PBEsol predicts that Li2Si13C13 in P3m1 has a density of 3.00 g cm⁻³ and an energy above the lowest-energy combination of other phases of 24 meV/atom.
rev-vdW-DF2 predicts that Ti2CaO2N2 in R-3m has a density of 3.76 g cm⁻³ and an energy above the lowest-energy combination of other phases of 62 meV/atom.
r2SCAN predicts that Al2Mg4Te7 in C2 has a density of 3.98 g cm⁻³, an energy above the lowest-energy combination of other phases of 17 meV/atom and a cohesive energy (E_coh) of 3.16 eV atom⁻¹.
r2SCAN predicts that Zn(OH)2·H2O in R3 has a density of 2.45 g cm⁻³, an energy above the lowest-energy combination of other phases of 47 meV/atom and a cohesive energy (E_coh) of 3.56 eV atom⁻¹.
r2SCAN+rVV10 predicts that wurtzite AlN in P63mc has a density of 3.28 g cm⁻³, an energy above the lowest-energy combination of other phases of -1654 meV/atom and a cohesive energy (E_coh) of 5.95 eV atom⁻¹. When it is measured, the density is 3.3 g/cm³ (wurtzite, 298 K) and the cohesive energy is 5.835 eV per atom (wurtzite).
r2SCAN predicts that Li4CuZnSi2 in P-4m2 has a density of 3.44 g cm⁻³, an energy above the lowest-energy combination of other phases of 0 meV/atom, a cohesive energy (E_coh) of 2.93 eV atom⁻¹ and a density of states at the Fermi level of 0.19 per eV per atom.
r2SCAN gives ThNd7B48 in I4/mmm a density of 5.20 g cm⁻³, an energy above the lowest-energy combination of other phases of 3 meV/atom and a density of states at the Fermi level of 0.11 per eV per atom.
PBEsol predicts that Co3GeSi5 in P3m1 has a density of 5.62 g cm⁻³ and a density of states at the Fermi level of 0.34 per eV per atom.